An O atom (bonded to 1 H at 0.96 Å and 3 Hf at 2.12 to 2.73 Å; bonded to the added H; 1.6 Å into the amorphous HfO2 from the interface) at interstitial H (charge +1; 0.7 Å into the amorphous HfO2 from the interface) in a stack of a-HfO2/a-In3GaZn2O8 stack was studied in HSE06 ΔSCF (remark: atoms' shifts narrowly missed their lab check; one small model of the interface), where its oxygen 1s binding energy minus its average over the interior of the amorphous HfO2 lacking the defect equals 2.42 eV.

An O atom (bonded to 2 Hf at 1.99 to 2.66 Å and 1 Zr at 2.02 Å; 2.9 Å from the defect's centre; 3.1 Å into the orthorhombic Hf0.5Zr0.5O2 from the interface) at an O vacancy (charge 0; 4.5 Å into the orthorhombic Hf0.5Zr0.5O2 from the interface) in a stack of o-Hf0.5Zr0.5O2(100) on a-SiO2 was studied in r2SCAN ΔSCF on HSE06 geometries (remark: atoms' shifts narrowly missed their lab check; one small model of the interface; the alloy is an ordered stand-in), where its O 1s core-level shift from the average line within undefected orthorhombic-phase Hf0.5Zr0.5O2 equals -0.76 eV.

Within HSE06 ΔSCF on r2SCAN geometries, an O atom (neighbours Ga at 1.83 Å (which has 4 O), Ga at 1.84 Å (4 O), In at 2.18 Å (2 O); 3.45 Å from the defect) at an O vacancy holding one H (charge -1; as H on metal; the missing O was bonded to 2 In and 1 Ga; nearest metals Ga at 1.6 Å, In at 2.4 Å, In at 2.5 Å, Ga at 3.2 Å and Ga at 3.4 Å) in amorphous ternary oxide containing indium and gallium in a mole ratio of 1 to 2 (remark: not checked against measurements; a learned potential made the glass; metals trap two of the electrons, and in HSE06 such forms are almost never as stable as charge +1; includes a lasting rearrangement of the glass; without the cell's charged background, about 0.2 eV higher per unit of positive charge) is found to have an O 1s XPS binding energy shift vs. the mean over O atoms in the defect-free film of 0.26 eV.

Within r2SCAN ΔSCF on r2SCAN+rVV10 geometries, an O atom (bonded to C and Si, and to Zr of the surface; one of 3 alike) of intact adsorbed Si(OEt)4 on bare m-ZrO2(-111) surface (coverage 0.75 per nm²) (remark: not checked against measurements) is found to have an O 1s XPS chemical shift with respect to gaseous tetraethyl orthosilicate (O bonded to C and Si) of 0.01 eV, an initial-state part of the O 1s shift (relative to O bonded to C and Si in gaseous Si(OEt)4) of 1.58 eV and a final-state (screening) part of the O 1s shift (relative to O bonded to C and Si in gaseous Si(OEt)4) of -1.57 eV.

An O atom (bonded to 1 C at 1.45 Å and 1 Si at 1.63 Å with an angle of 118°; 2.6 Å from the defect's centre; 1.0 Å into the amorphous SiO2 from the interface) at a Si dangling bond (backed by three C) (charge -1; 0.2 Å into the 4H-SiC from the interface) in a stack of 4H-SiC(1-100)/SiO2 interface structure was studied in r2SCAN ΔSCF on HSE06 geometries (remark: atoms' shifts narrowly missed their lab check; one small model of the interface), where its oxygen 1s binding energy minus its average over the interior of the amorphous SiO2 lacking the defect equals -1.68 eV.

An Au atom occupying a Ti lattice site in rutile (TiO2) (charge +1, atom: O with 2 Ti at 1.98 to 2.00 Å and 1 Au at 1.99 Å, 2.0 Å from the defect) was studied in r2SCAN ΔSCF (remark: such values missed their lab check), where its O 1s XPS chemical shift relative to the defect-free host equals 0.39 eV, its initial-state O 1s binding-energy shift with respect to the pristine crystal equals 0.62 eV and its screening contribution to the O 1s binding-energy shift with respect to the pristine crystal equals -0.23 eV.

Within r2SCAN ΔSCF, an O atom (of a hydroxyl; neighbours In at 2.25 Å (which has 5 O), In at 2.27 Å (5 O), In at 2.51 Å (7 O); H at 0.979 Å; 0.98 Å from the defect) at interstitial H (charge +1; as a hydroxyl; nearest metals Zn at 2.5 Å, In at 2.5 Å, In at 2.8 Å, In at 2.9 Å and Ga at 2.9 Å) in amorphous In-Ga-Zn oxide (In:Ga:Zn = 3:1:2) (remark: a learned potential made the glass; without the cell's charged background, about 0.2 eV higher per unit of positive charge) is found to have an O 1s XPS binding energy shift vs. the mean over O atoms in the defect-free film of 1.47 eV.

Within HSE06 ΔSCF, an O atom (bonded to 2 Si at 1.61 to 1.63 Å with an angle of 143°; 4.8 Å from the defect's centre; 1.1 Å into the amorphous SiO2 from the Si0.75Ge0.25/SiO2 interface at the channel's upper face) at a Si vacancy with added 3 H (charge 0; spin moment 1 μB; 2.9 Å into the Si0.75Ge0.25 from the Si0.75Ge0.25/SiO2 interface at the channel's upper face) in a stack of HfO2/SiO2 dielectric stack on the (001) surface of Si0.75Ge0.25 constrained in plane to the Si lattice constant (remark: atoms' shifts narrowly missed their lab check; one small model of the interface; the alloy is an ordered stand-in; the mean of any spin-split line) is found to have a ΔE_B(O 1s) relative to the average inside the defect-free amorphous SiO2 on the upper channel surface of -0.49 eV.

An O atom (neighbours Ga at 1.81 Å (which has 3 O), Ga at 1.84 Å (4 O), Zn at 1.98 Å (4 O); 2.88 Å from the defect) at an O vacancy holding one H (charge -1; as H on metal; the missing O was bonded to 2 In and 1 Ga; nearest metals In at 1.8 Å, In at 1.8 Å, Ga at 2.1 Å, In at 3.1 Å and Ga at 3.2 Å) in amorphous multicomponent oxide with In, Ga and Zn cations in a mole ratio of 4:2:3 was studied in r2SCAN ΔSCF (remark: not checked against measurements; a learned potential made the glass; it may ionize in a larger cell; metals trap two of the electrons, and in HSE06 such forms are almost never as stable as charge +1; without the cell's charged background, about 0.2 eV higher per unit of positive charge), where its O 1s XPS binding energy shift vs. the mean over O atoms in the defect-free film equals 0.38 eV.

Within PBEsol ΔSCF on HSE06 geometries, an O atom (bonded to 3 Zr at 2.05 to 2.11 Å; 3.4 Å from the defect's centre; 4.9 Å into the amorphous ZrO2 from the interface) at interstitial H (charge +1; 4.1 Å into the amorphous ZrO2 from the interface) in a stack of a-ZrO2/a-Al2O3 stack (remark: atoms' shifts narrowly missed their lab check; one small model of the interface) is found to have an oxygen 1s binding energy minus its average over the interior of the amorphous ZrO2 lacking the defect of 0.23 eV, an O 1s core-level shift in the initial-state approximation, relative to the average for atoms inside the amorphous ZrO2 in the absence of the defect of 0.16 eV and a total minus initial-state O 1s BE shift, both measured from the mean line inside the amorphous ZrO2 with the defect absent of 0.07 eV.

An O atom (neighbours Ga at 1.96 Å (which has 4 O), Zn at 1.97 Å (4 O), Zn at 2.14 Å (4 O), Zn at 2.14 Å (4 O); 1.78 Å from the defect) at an O vacancy (charge +2; the missing O was bonded to 1 Ga and 3 Zn; nearest metals Ga at 1.8 Å, Zn at 2.0 Å, Zn at 2.3 Å, Zn at 2.5 Å and Ga at 2.9 Å) in amorphous multicomponent oxide with In, Ga and Zn cations in a mole ratio of 1:1:4 was studied in HSE06 ΔSCF on r2SCAN geometries (remark: not checked against measurements; a learned potential made the glass; without the cell's charged background, about 0.2 eV higher per unit of positive charge), where its O 1s XPS binding energy shift vs. the mean over O atoms in the defect-free film equals 0.68 eV.

Within r2SCAN ΔSCF on r2SCAN+rVV10 geometries, an O atom (bonded to 2 O) of intact adsorbed O3 on HfO2(-111) (monoclinic, fluorinated, F coverage 18.3 nm⁻²) (coverage 0.76 per nm²) (remark: not checked against measurements; the surface is metastable, as it has a lower form; less sure, as electrons probably drifted into a level that the hole pulls down; functionals disagree widely) is found to have an O 1s core-level shift relative to O bonded to 2 O in gas-phase O3 of -2.17 eV and a ΔBE_fs(O 1s) relative to O bonded to 2 O in gas-phase O3 of -3.70 eV.

An O atom (bonded to H and C) of intact adsorbed HCOOH on uncovered (100) face of Si0.5Ge0.5, reconstructed into asymmetric dimers with primitive (2×2) periodicity (coverage 0.82 per nm²) was studied in PBEsol ΔSCF on r2SCAN+rVV10 geometries (remark: not checked against measurements; one random arrangement of the alloy; less sure, as electrons probably drifted into a level that the hole pulls down), where its O 1s binding energy shift relative to O bonded to H and C in gas-phase HCOOH equals -2.02 eV.

Within RPBE ΔSCF on r2SCAN+rVV10 geometries, an O atom (bonded to C and Al, and to Ta of the surface) of intact adsorbed AlMe2(OiPr) on clean (100) facet of the cubic polymorph of TaN (distorted structure) (coverage 0.65 per nm²) (remark: not checked against measurements; the thin slab distorts; the surface is metastable, as it has a lower form; the slab is probably too thin, so it may be 0.4 eV off) is found to have a core-level O 1s binding-energy shift (relative to O bonded to C and Al in gaseous AlMe2(OiPr), after adding the adsorbate-free surface's work function) of -0.84 eV.

An O atom (bonded to 3 Mo at 2.07 to 2.18 Å; 3.3 Å from the defect's centre; 1.3 Å outside the electrode's outer plane) at Ti on Al's site (2.3 Å into the amorphous Al2O3 from the electrode's outer plane) in a stack of amorphous Al2O3 film with Mo(110) top and bottom electrodes and 6.2 × 10¹⁴ cm⁻² of extra oxygen was studied in LAK ΔSCF on r2SCAN geometries (remark: atoms' shifts narrowly missed their lab check; one small model of the interface; the stack has a lower, rebuilt form; includes a wider rearrangement of the stack; atoms move off their sites; the shift's zero is unsure by a few tenths of an eV), where its E_B(O 1s) − ⟨E_B⟩(O 1s in defect-free amorphous Al2O3, 3–5.5 Å from the metal) equals -1.77 eV.

An Y–Ti defect pair (Y_Hf–Ti_Hf) in ZrHfO4 in Pc, No. 7 (polar orthorhombic phase, Hf and Zr in alternate (001) planes, charge -1, atom: O with 1 Ti at 1.82 Å, 1 Zr at 2.24 Å and 1 Y at 2.34 Å, 1.8 Å from the defect) was studied in HSE06 ΔSCF on r2SCAN geometries (remark: such values missed their lab check), where its oxygen 1s core-electron binding energy minus its value at the same site in the defect-free lattice equals -0.17 eV and its O 1s BE shift referenced to the mean over O sites in the pristine host equals -0.41 eV.

Within r2SCAN ΔSCF, a Li–Cl defect pair (Li_Ga–Cl_O) in monoclinic Ga2O3 (charge -1, on the Ga site with 4 O at 1.84 to 1.87 Å and the O site with 3 Ga at 1.84 to 1.94 Å, atom: O with 2 Ga at 1.78 to 1.83 Å and 1 Li at 1.81 Å, 1.8 Å from the defect) (remark: such values missed their lab check) is found to have an oxygen 1s core-electron binding energy minus its value at the same site in the defect-free lattice of -1.68 eV, an O 1s BE shift referenced to the mean over O sites in the pristine host of -1.55 eV, an O 1s initial-state CLS vs. the equivalent site in defect-free bulk of -1.77 eV and a screening contribution to the O 1s binding-energy shift with respect to the corresponding site in the pristine crystal of 0.09 eV.

Within LAK ΔSCF on r2SCAN geometries, the O atom (of those within 4 Å) whose 1s level changes most at an O vacancy holding one H (charge -1; with two electrons trapped on metals) in amorphous In-Ga oxide (In:Ga = 1:5) (remark: not checked against measurements; a learned potential made the glass; without the cell's charged background, about 0.2 eV higher per unit of positive charge; some sites may ionize in a larger cell; some sites aren't minima in HSE06; some sites include a lasting rearrangement of the glass; most sites are probably less stable than at charge +1) is found to have a mean O 1s binding energy of 29 sites minus that of all O atoms in the defect-free film of -0.42 eV, an O 1s core-level binding energy shift relative to the O average in the defect-free film (minimum over 29 sites) of -1.42 eV, a highest of 29 site-resolved oxygen 1s binding-energy shifts, with the oxygen mean in the defect-free film taken as zero of 0.98 eV, an average O 1s chemical shift for oxygen bonded to 3 Ga (12 sites, relative to the mean oxygen binding energy in the defect-free film) of -0.13 eV and an O 1s core-level binding energy shift relative to the O average in the defect-free film, averaged over the 10 sites bonded to 1 In and 2 Ga of -0.62 eV.

An O atom (bonded to 2 Ta at 1.90 to 2.05 Å with an angle of 130°; 1.8 Å from the defect's centre; 3.2 Å into the amorphous Ta2O5 from the electrode's outer plane) at an O vacancy (1.9 Å into the amorphous Ta2O5 from the electrode's outer plane) in a stack of TiN(001)/a-Ta2O5/TiN(001) stack with 5.2 extra O atoms per nm² was studied in PBEsol ΔSCF on r2SCAN geometries (remark: atoms' shifts narrowly missed their lab check; one small model of the interface; a lower structure may be missing; the shift's zero is unsure by a few tenths of an eV), where its E_B(O 1s) − ⟨E_B⟩(O 1s in defect-free amorphous Ta2O5, 3–5.5 Å from the metal) equals -0.27 eV, its frozen-orbital (initial-state) contribution to the O 1s BE shift relative to the mean line of defect-free amorphous Ta2O5 at 3–5.5 Å from the metal equals -0.20 eV and its final-state binding-energy shift ΔE_final of O 1s w.r.t. the site average in pristine a-Ta2O5 at a distance of 3 to 5.5 Å from the metal equals -0.07 eV.

An O atom (neighbours Zn at 1.93 Å (which has 4 O), In at 2.10 Å (5 O), In at 2.18 Å (6 O), In at 2.22 Å (6 O)) in amorphous In-Ga-Zn oxide (In:Ga:Zn = 3:1:1) (defect-free, quenched sample 5) was studied in LAK ΔSCF on r2SCAN geometries (remark: not checked against measurements; a learned potential made the glass), where its O 1s XPS binding energy shift vs. the mean over O atoms in the defect-free film equals 0.22 eV.

An O atom (bonded to 3 Hf at 1.97 to 2.66 Å; 2.8 Å from the defect's centre; 2.5 Å into the amorphous HfO2 from the SiO2/HfO2 interface nearest the channel's upper face) at an O vacancy (charge 0; 2.9 Å into the amorphous HfO2 from the SiO2/HfO2 interface nearest the channel's upper face) in a stack of Si(110)/SiO2/HfO2 stack was studied in r2SCAN ΔSCF on HSE06 geometries (remark: atoms' shifts narrowly missed their lab check; one small model of the interface; not converged with the cell's size), where its O 1s core-level shift (CLS) referenced to the same atom in the defect-free cell equals -0.04 eV.

An O atom (bonded to 3 Si at 1.77 to 1.88 Å; 2.2 Å from the defect's centre; 2.6 Å into the amorphous SiO2 from the interface) at an O vacancy (charge +2; 4.6 Å into the amorphous SiO2 from the interface) in a stack of interface model of monoclinic HfO2(001) on a-SiO2 was studied in r2SCAN ΔSCF on HSE06 geometries (remark: atoms' shifts narrowly missed their lab check; one small model of the interface; includes this model's interface dipole), where its O 1s core-level shift relative to the mean binding energy inside the defect-free monoclinic HfO2 equals 4.52 eV.

Within LAK ΔSCF on r2SCAN geometries, an O atom (of a hydroxyl; neighbours Zn at 1.92 Å (which has 4 O), Zn at 2.11 Å (4 O), Zn at 2.21 Å (4 O); H at 0.976 Å; 0.98 Å from the defect) at interstitial H (charge +1; as a hydroxyl; nearest metals Zn at 2.4 Å, Zn at 2.4 Å, Zn at 2.4 Å, Zn at 2.7 Å and Ga at 2.7 Å) in amorphous ternary oxide containing gallium and zinc in a mole ratio of 1 to 1 (remark: a learned potential made the glass; without the cell's charged background, about 0.2 eV higher per unit of positive charge) is found to have an O 1s XPS binding energy shift vs. the mean over O atoms in the defect-free film of 1.75 eV.

An O atom (neighbours Ga at 1.86 Å (which has 4 O), Ga at 1.95 Å (5 O), In at 2.16 Å (4 O); 3.64 Å from the defect) at interstitial H (charge -1; as H on metal; nearest metals In at 1.7 Å, Zn at 2.7 Å, Zn at 2.9 Å, Ga at 3.3 Å and Ga at 3.8 Å) in amorphous In-Ga-Zn oxide (In:Ga:Zn = 2:3:1) was studied in LAK ΔSCF on r2SCAN geometries (remark: not checked against measurements; a learned potential made the glass; usually not the lowest form at this charge; includes a lasting rearrangement of the glass; without the cell's charged background, about 0.2 eV higher per unit of positive charge), where its O 1s XPS binding energy shift vs. the mean over O atoms in the defect-free film equals 0.34 eV.